Computed values

Calculations on an O atom (bonded to 2 In and 2 Zn at 2.05 to 2.37 Å) in amorphous InGaZnO_x (In/Ga/Zn molar ratio 4/2/3) (non-defective cell, melt-quench realization 1) with DFT-r2SCAN (remark: such values missed their lab check; a learned potential made the glass) yield a C_Q(¹⁷O) of 2.01 MHz and a ηQ of 0.25. With RPBE on r2SCAN+rVV10 geometries, we obtain for bulk tetragonal (P42/nmc) HfO2 (clamped to the polar phase's lattice in its (100) plane, pseudocubic indices, fourfold axis in the plane along the polar phase's long axis) (remark: not checked against measurements) an energy relative to the polar phase at that lattice of 84 meV per formula unit. With r2SCAN+rVV10, we obtain for tetrakis(tert-butoxo)hafnium adsorbed on a full inhibitor layer of butanethiol (bound by BuSH → C4H9S* + ½ H2; 6.1 per nm²) on clean (111) facet of Cu (surface cell area 1.48 nm²) (remark: not checked against measurements) a non-dissociative adsorption energy (negative if bound) of -0.57 eV. Calculations on a Ga atom (bonded to 4 O at 1.88 to 2.15 Å and 1 N at 2.04 Å; bonded to the added N; 1.1 Å into the amorphous InGaZnO4 from the interface) at an O vacancy with added N (charge +1; 0.1 Å into the amorphous InGaZnO4 from the interface) in a stack of amorphous Al₂O₃/amorphous InGaZnO₄ heterostructure with DFT-HSE06 (remark: one small model of the interface; includes a wider rearrangement of the stack) yield an IAO atomic charge of gallium in the electronic ground state of 1.04 e. With HSE06 ΔSCF on r2SCAN+rVV10 geometries, we obtain for an N atom (bonded to 2 C and Si, and to Si of the surface) of intact adsorbed SiMe3(NEt2) on amorphous SiO₂ after drying, with 1.4 free OH/nm² and exposed, strained Si centers (surface coverage 0.69 nm⁻²) (remark: not checked against measurements; one small patch, and a learned potential made the glass; the surface is metastable, as it has a lower form) a core-level N 1s binding-energy shift (relative to N bonded to 2 C and Si in gaseous SiMe3(NEt2)) of 2.51 eV. Calculations on the elementary step AlH₃I* + * → AlH₂I* + H* on Al₃Ti(110) with Al termination with RPBE//rev-vdW-DF2 (remark: this method puts whole depositions too far uphill) yield a reaction energy E_rxn, non-interacting separate adsorbates of -0.12 eV. Calculations on dimethylbis(methylcyclopentadienyl)hafnium adsorbed on hydroxylated monoclinic ZrO2(-111), with 4.5 bridging OH per nm² (1.33 nm² cell) with transition-state theory on HSE06-D3(BJ)//r2SCAN+rVV10 (remark: not checked against measurements) yield an Arrhenius activation energy of molecular desorption at 250 °C of 1.25 eV, a log10 of the first-order rate constant for molecular desorption in s⁻¹ at 150 °C of 2.9, a log10 of the first-order rate constant for molecular desorption in s⁻¹ at 250 °C of 5.8, a log10 of the first-order rate constant for molecular desorption in s⁻¹ at 350 °C of 7.7 and a log10 of the first-order rate constant for molecular desorption in s⁻¹ at 450 °C of 9.1. Calculations on an isolated Mg⁰–Ba⁰ atom pair (lowest state found, a positive value means Ba is the positive end of the dipole) with scalar-relativistic r2SCAN yield an electric dipole moment at an internuclear distance of 1.8 Å of 5.82 D, an electric dipole moment at an internuclear distance of 2 Å of 6.17 D, an electric dipole moment at an internuclear distance of 2.2 Å of 6.41 D, an electric dipole moment at an internuclear distance of 2.4 Å of 6.63 D, an electric dipole moment at an internuclear distance of 2.6 Å of 6.88 D and an electric dipole moment at an internuclear distance of 2.8 Å of 7.12 D.